monoclinic Mg₃Mn₂Si₄O₁₄ (No. 15) by r²SCAN+U -> formation energy -2.83 eV per atom
triclinic C₂₁H₁₀BrClMnNO₄ (No. 2) by r²SCAN+rVV10 -> formation energy -0.18 eV per atom
tetragonal MoFe₂Pt₉ (No. 123) by r2SCAN -> formation energy -0.28 eV per atom
monoclinic Y₄CAsSe₂ (No. 10) by r2SCAN -> formation energy -1.67 eV per atom
Cu15Zn4Ge (P4/mmm) by r2SCAN -> formation energy -0.05 eV per atom
Sc8Ni2Zn (C2/m) by r2SCAN -> formation energy -0.19 eV per atom
triclinic C₁₀H₂₀CuN₂O₄ (No. 1) by r²SCAN+rVV10 -> formation energy -0.39 eV per atom
monoclinic KLuFeS₃ (No. 8) by r2SCAN -> formation energy -1.59 eV per atom